According to r2SCAN+rVV10, the reaction O-H* + SiCl4 → O-SiCl3* + HCl on a-SiO2 (4.1 OH/nm²) (1.45 nm² supercell) (remark: one patch of a glass that a learned potential made; the slab has a lower form) has a lower limit on the imaginary-mode wavenumber at the TS of 45 1/cm and a zero-point vibrational energy (ZPVE) correction to the transition-state energy vs separated reactants of -0.02 eV.